| compound | symmetry | measured | method | result |
|---|---|---|---|---|
| Sn2OF2 | Amm2 | - | HSE06+D3 | computed band gap 2.16 eV |
| vacancy-ordered double perovskite TiCs2Br6 | - | - | r2SCAN+rVV10 | energy to give off solid Br 1.34 eV per atom; mass that the first step gives off as Br 10.1 % |
| TaAsF8 | P21/m | - | r2SCAN+D4 | formation energy -2.97 eV per atom |
| KPO3 | Pbcm | KPO3 (phase not stated): density 2.392 g/cm³ | r²SCAN | density 2.81 g/cm³; cohesive energy 4.98 eV/atom |
| Na3MnRhO3F2 | P3m1 | - | r2SCAN+U | density 4.45 g/cm³; energy above competing phases 53 meV/atom |
| Bi3Au2TiLa3 | No. 193 | - | r2SCAN+rVV10 | bulk modulus 65 GPa |
| Cu4Ir2Ho3Si6 | No. 139 | - | r²SCAN | volume 15.7 Å³ per atom |
| Be3Sc2GdSi3 | No. 187 | - | r²SCAN | magnetic moment 0.00 μB per atom |
| CoNa2P2O7 | No. 136 | - | r²SCAN | volume 12.8 Å³ per atom |
| CoKF4 | No. 63 | - | HSE | formation energy -2.56 eV per atom |
| Nb2SiTe4 | P21/c | - | r2SCAN+rVV10 | formation energy -0.56 eV per atom |
| V3RbO6 | No. 12 | - | r2SCAN+U | formation energy -2.42 eV per atom |